HSE06+D3(BJ) run on C4H10Te (space group P1) (remark: doubtful: it includes the strain energy of another functional's geometry) finished: E_f = -0.12 eV atom⁻¹